Calculated properties

* Au₂S (space group #224), (001) biaxial strain, ε = +2%: MACE-MPA-0 (machine-learned potential) strain energy per atom 0.189 meV/atom, half-trace of the in-plane stress tensor (compression negative) 0.146 GPa
* oldhamite (CaS), (111) biaxial strain, ε = +0.8%: PBEsol strain energy per atom 0.872 meV/atom, half-trace of the in-plane stress tensor (compression negative) 0.914 GPa
* In (space group #139), -2.4% [100] uniaxial strain: MACE-MPA-0 (machine-learned potential) (remark: doubtful) strain energy per atom 0.456 meV/atom, σ (uniaxial, tension positive) -0.245 GPa
* AlBP₂ (space group #156), +1.5% [11̄00] uniaxial strain: LDA strain energy per atom 2.046 meV/atom, σ (uniaxial, tension positive) 2.817 GPa